DFT results

Q: What does r2SCAN meta-GGA give for SrCa2Rh6P6 in Immm?
A: The average partial charge on strontium by Bader partitioning is 1.41 e, the average partial charge on calcium by Bader partitioning is 1.43 e, the average partial charge on rhodium by Bader partitioning is -0.26 e and the average partial charge on phosphorus by Bader partitioning is -0.45 e.

Task: estimate the r2SCAN meta-GGA result for Nb2CoPt5 in Amm2.
Answer: average partial charge on niobium by Bader partitioning 1.64 e, average partial charge on cobalt by Bader partitioning 0.28 e and average partial charge on platinum by Bader partitioning -0.71 e

Q: What does r2SCAN meta-GGA give for ZnSrOSe in Pnma, #62?
A: The average partial charge on strontium by Bader partitioning is 1.56 e, the average partial charge on zinc by Bader partitioning is 1.05 e, the average partial charge on oxygen by Bader partitioning is -1.37 e and the average partial charge on selenium by Bader partitioning is -1.24 e.

Q: What does r2SCAN+rVV10 give for Sb4O6I in C2/m?
A: The average partial charge on antimony by Bader partitioning is 2.00 e, the average partial charge on oxygen by Bader partitioning is -1.27 e and the average partial charge on iodine by Bader partitioning is -0.38 e.

Q: What does r2SCAN meta-GGA give for Rh2SbO6 in P42/mnm?
A: The average partial charge on rhodium by Bader partitioning is 1.62 e, the average partial charge on antimony by Bader partitioning is 3.05 e and the average partial charge on oxygen by Bader partitioning is -1.05 e.

Q: What does r2SCAN+U give for Mn9Fe4O24 in Cm?
A: The average partial charge on manganese by Bader partitioning is 1.98 e, the average partial charge on iron by Bader partitioning is 1.89 e and the average partial charge on oxygen by Bader partitioning is -1.06 e.

Task: estimate the r2SCAN+rVV10 result for C6H2ClN3O6 in P2_1/c, #14.
Answer: average partial charge on carbon by Bader partitioning 0.21 e, average partial charge on hydrogen by Bader partitioning 0.19 e, average partial charge on oxygen by Bader partitioning -0.46 e, average partial charge on nitrogen by Bader partitioning 0.41 e and average partial charge on chlorine by Bader partitioning -0.11 e

Task: estimate the r2SCAN meta-GGA result for LaCm2N3 in C2/m, #12.
Answer: average partial charge on lanthanum by Bader partitioning 1.77 e, Bader partial charge averaged over Cm sites 1.77 e and average partial charge on nitrogen by Bader partitioning -1.77 e